We ran r²SCAN on HSE06 geometries on Al substituting for Si paired with N substituting for O in zircon-type ZrSiO4 (charge +3, spin 1/2, about C1 symmetry, nucleus: Zr with 8 O at 2.02 to 2.44 Å, 3.31 Å from the atom with the most spin) (remark: the isotropic part is numerically unsure by about 3 MHz; the isotropic part lacks core polarization; in a test radical the isotropic part was over 25% off the all-electron value) and found that its isotropic component of the ⁹¹Zr hyperfine tensor is -13.0 MHz.